Task: estimate the LAK on r²SCAN geometries result for an O atom (bonded to 1 Ga and 2 Zn; to 2 Ga and 1 Zn without the defect; 3.73 Å from the defect) at an O vacancy (charge +2; the missing O was bonded to 2 In, 1 Ga and 1 Zn; nearest metals Ga at 2.2 Å, In at 2.3 Å, In at 2.6 Å, Zn at 3.7 Å and Zn at 3.7 Å) in a-InGaZnO₄ at a low density of 5.53 g/cm³ (remark: such values missed their lab check; a learned potential made the glass; includes a lasting rearrangement of the glass).
Answer: quadrupole coupling C_Q of ¹⁷O 3.81 MHz